harmonic transition-state theory on RPBE//rev-vdW-DF2 gives the elementary step CH₂C* + * → CHC* + H* on Mo(321) a log10 of the forward rate constant in s⁻¹ (200 °C) of 9.1, a log10 of the forward rate constant in s⁻¹ (300 °C) of 9.9, a log10 of the forward rate constant in s⁻¹ (400 °C) of 10.4 and a log10 of the backward rate constant in s⁻¹ (300 °C, per site at unit coverages) of 2.3.

harmonic transition-state theory on optB88-vdW//rev-vdW-DF2 gives the reaction H2O* + O* → 2 OH* on Ru(10-11) (remark: the same calculation in rev-vdW-DF2 missed its lab check on barriers) a log10 of the forward rate constant in s⁻¹ (200 °C, per site at unit coverages) of 8.3, a log10 of the forward rate constant in s⁻¹ (300 °C, per site at unit coverages) of 8.8, a log10 of the forward rate constant in s⁻¹ (400 °C, per site at unit coverages) of 9.2 and a log10 of the backward rate constant in s⁻¹ (300 °C, per site at unit coverages) of 7.9.